When a Co_Zr center in O6Pb2TiZr (space group No. 160) (each chemical potential set to the energy per atom of the pure element) is calculated with r2SCAN with HSE06 band edges (remark: not checked against measurements), the midgap formation energy is 7.14 eV and the q minimizing the formation energy E_f(q) at E_F = E_g/2 above the VBM is -2 e.
We ran HSE06 on r2SCAN geometries on a Zn atom (bonded to 4 O; 3.94 Å from the defect) at an O vacancy with one H 2.4 Å away (charge -1; as H on metal; the missing O was bonded to 2 In and 2 Zn; the metals nearest to the vacant site are In at 1.8 Å, Zn at 2.2 Å, In at 2.4 Å, Zn at 2.4 Å and Zn at 3.5 Å) in amorphous In-Zn-O with In:Zn = 1:2 (remark: such values missed their lab check; a learned potential made the glass; it may ionize in a larger cell; metals trap two of the electrons, and in HSE06 such forms are almost never as stable as charge +1) and found that its zinc-67 quadrupolar coupling C_Q is -11.8 MHz.
We ran r2SCAN+rVV10 on a gain peak (mostly the antisymmetric deformation of CH3 bonded to Al) in the infrared difference spectrum (after less before, reacting groups only, field normal to the surface, 20 cm-1 line width) of the step O-SiMe3* + AlMe3 → O-AlMe2* + SiMe4 (earlier: SiMe3(NMe2) binds at O-H and loses NMe2 as HNMe2) on hydroxylated α-Al2O3(0001), with 15.3 bridging OH per nm² (1.4 nm² cell) (remark: such values missed their lab check in r2SCAN+rVV10; the product may have lower forms) and found that its harmonic frequency is 1467 1/cm.
When interstitial O next to interstitial O in HfO2 (space group Pca21) (charge +2, at a 3-fold site of O, C1 symmetry, local vibrational mode: the 2nd highest of 3, mainly a stretch of O-O) is calculated with HSE06 at r2SCAN's lattice (remark: its lab check passed, but had no case like this), the harmonic vibrational frequency is 1010 1/cm.